Computed values

| compound | case | functional | remark | result |
|---|---|---|---|---|
| amorphous SiO2 with 4.1 OH/nm² | band of the Si-C stretch of C bonded to two C and Si (mixed with the C-C stretch of CH bonded to two C; bend of CH bonded to two C; one mode per cell) at the reacting site after the step O-H* + SiPh(OMe)3 → O-SiPh(OMe)2* + MeOH, 1.5 nm² supercell | rev-vdW-DF2 | not checked against measurements; one small patch, and a learned potential made the glass; the product may have lower forms | absolute IR intensity A per cell (E-field perpendicular to the surface) 15 km/mol |
| clean silicon (100) surface with p(2×2) dimer buckling | band of the C-C stretch of CH3 bonded to C (mixed with the N-C stretch of CH2 bonded to C and N; the 3rd highest in wavenumber of 3 such; 2 modes per cell) at the reacting site after the step Hf(NEtMe)4 → Hf(NEtMe)3* + NEtMe*, 1.2 nm² supercell | GGA-PBEsol | not checked against measurements; the product may have lower forms; rough, from few k-points | in-plane IR intensity per cell (x + y) 74 km/mol |